Calculated properties

formula & symmetry & case & method & E_surf [J/m²] \\
\hline
TiRu₄Ga₅ & P3̄m1, No. 164 & (0001) surface & r2SCAN & 1.43 \\